Formula; Case; Method; Remark; C-H bond distance [Å]; Smallest bonded C–C distance [Å]; Longest C-C bond distance [Å]; Carbon–gallium bond distance to the surface [Å]; Perpendicular height above the outermost heavy atom of the adsorbate-free substrate [Å]
beta-Ga2O3 (010) (clean surface); "C atom (in C5HF6O2; bonded to H and 2 C, and to Ga of the surface) of reacted hexafluoroacetylacetone (enol) (split into C5HF6O2 (on Ga and O) and H (on O)), adsorbed at a surface density of 0.73 × 10¹⁴ per cm²"; r2SCAN+rVV10; "the surface is metastable, as it has a lower form; other products may be lower"; 1.09; 1.43; 1.56; 2.01; 1.7